Within DFT (r2SCAN), Al substituting for Cu at the Σ5 (310)[001] symmetric tilt grain boundary in θ-CuAl2 (1.1 solute atoms per nm²) (remark: not checked against measurements; may include another fault beside the boundary; the solute's site lies off the boundary plane) is found to have a minimum E_seg with respect to an equivalent bulk CuAl2 site (negative if bound) of -0.03 eV.